Simulation summary

| Formula | Symmetry | Theory | Result |
|---|---|---|---|
| UBa2Rb3S6 | C2/m | r2SCAN+rVV10 | energy separation to the next valence band of the same spin 0.50 eV; absolute VBM↑–VBM↓ separation 0.56 eV |
| La5MnOs3O16 | P-1 | r2SCAN+U | energy separation to the next valence band of the same spin 0.00 eV |